First-principles data

| Formula | Case | Method | Remark | Potential energy referenced to the undisturbed surface and a distant projectile [eV] |
|---|---|---|---|---|
| bare α-quartz SiO2(0001), closed by siloxane bridges | one impact of a neutral 25 eV Kr atom, incident along the normal, aimed at a point 0.1 Å from the highest Si atom, on a line that passes 1.57 Å from O at the top and 1.51 Å from O 0.1 Å below the top, slab at 0 K, at the moment of the greatest force on the projectile | r2SCAN+rVV10 on r2SCAN geometries | not checked against measurements; one trajectory, not a mean | 12.99 |